Computed values

| compound | space group | case | functional | remark | result |
|---|---|---|---|---|---|
| Fr₂PtH₂ | #139 | (1 0 0) surface, 4.4 Å thick film | PBEsol | - | IP 2.55 eV |
| MgLaZn | #157 | substitutional Ni impurity at the Zn site (NiZn) (next to 6 La and 3 Mg), 1/9 substitution | optB88-vdW | doubtful: it includes the strain energy of another functional's geometry | substitution energy E_sub 0.17 eV |
| Bi₄Sb₂Se₃Te₆ | #156 | - | r²SCAN+D3(BJ) | - | unit-cell parameter a 4.268 Å; c-axis lattice parameter 30.66 Å |
| PtCuTe₄ | #10 | - | LDA | - | mean density of states in a window of roughly ±0.4 eV centred on EF 0.504 states/eV per atom |
| Pd₂Ag₇ | #162 | (10-10) surface, 12.8 Å thick film | r2SCAN | doubtful | mean density of states in a window of roughly ±0.2 eV centred on EF 0.368 states/eV per atom |
| WMo3N2 | P-4m2 | neutral N interstitial, 24-atom cell | r²SCAN+SOC | - | mean density of states in a window of roughly ±0.4 eV centred on EF 0.508 states/eV per atom |
| V₈Ga₄BC₃ | #160 | - | SevenNet-l3i5 (machine-learned potential) | - | mean atomic volume 12.2 Å3/atom |
| Mg₃Y₃Ir₂Au | #189 | (10-10) surface, 12.7 Å thick film | optB88-vdW | - | mean density of states in a window of roughly ±0.2 eV centred on EF 0.630 states/eV per atom |
| Sc₅ZrIn₄ | #123 | neutral antisite In on the Sc sublattice (InSc) (site 3 of 3), 40-atom supercell | r2SCAN | - | mean density of states in a window of roughly ±0.4 eV centred on EF 0.760 states/eV per atom |
| BaCu₂P₂ | #139 | - | MACE-MPA-0 (machine-learned potential) | without LO-TO splitting | highest optical phonon frequency at Γ 237 cm⁻¹ |
| titanite-type CaGe2O5 | C2/c | Si substituting for Ge (6-fold site), 1 in 8 | r²SCAN+rVV10 | - | substitution energy E_sub -2.93 eV |
| RhPt3Sb8 | R-3 | (0001) surface, 11.1 Å film | PET-OMat-S (machine-learned potential) | - | surface energy per unit area 0.84 J/m^2 |
| TlCdCl₃ | #74 | substitutional Se impurity at the Cl site (SeCl) (site 2 of 2), 1/18 substitution | r2SCAN | - | net magnetic moment of the simulation cell (spin only) 1 μ_B; max. atomic spin moment ms 0.585 μ_B |
| TiFe₂Al₅ | #139 | substitutional Cd impurity at the Al site (CdAl) (13-fold site), 1/20 substitution | WC | - | mean density of states in a window of roughly ±0.4 eV centred on EF 0.697 states/eV per atom; spin polarization ratio near the Fermi energy -54.82 %; net magnetic moment of the simulation cell (spin only) 15.91 μ_B; max. atomic spin moment ms 2.165 μ_B |
| ZrIrCoZn | #216 | (1 1 0) surface, 8.7 Å thick film | MS-PBEl | - | work function 4.15 eV |
| CsRb2Ag3Bi2 | R-3m | Hg substituting for Ag, 1 in 12 | vdW-DF-cx | doubtful: it includes the strain energy of another functional's geometry | substitution energy E_sub 0.10 eV |
| Fe₄Pd₄Ni₅ | - | (100) thin film, ~9 Å thick, indexed on the ordered crystal's axes, outermost Fe replaced by Co | HSE06 | - | theoretical VBM–CBM gap 0.00 eV |
| Cr₂GaC | #166 | (11-20) surface, 7.1 Å thick film | HSE12 | - | net magnetic moment μ 1.34 μ_B/atom |
| PuIn | #123 | (1 1 0) surface, 11.0 Å thick film | LDA | - | theoretical VBM–CBM gap 0.00 eV |
| YIr₂Si₂ | #67 | substitutional Hf impurity at the Y site (HfY), 1/6 substitution | optB88-vdW | doubtful: it includes the strain energy of another functional's geometry | substitution energy E_sub 1.19 eV |
| In₂Si₂O₇ | #227 | - | TASK | - | hole effective mass (harmonic mean over directions) 1.599 m0 |
| Ga₅AlP₄As₂ | #8 | (0 1 0) surface, 17.5 Å thick film | PBEsol | - | theoretical VBM–CBM gap 0.90 eV |
| Zr₃TiN₄ | #139 | substitutional Hf impurity at the Zr site (HfZr) (site 1 of 2), x_Hf = 16.7% | optB86b-vdW | - | mean density of states in a window of roughly ±0.4 eV centred on EF 0.390 states/eV per atom |
| YFe₄Ge₂ | #136 | (1 0 0) surface, 10.7 Å thick film | PBEsol | - | mean density of states in a window of roughly ±0.2 eV centred on EF 0.771 states/eV per atom; spin polarization ratio near the Fermi energy -14.57 %; max. atomic spin moment ms 2.076 μ_B |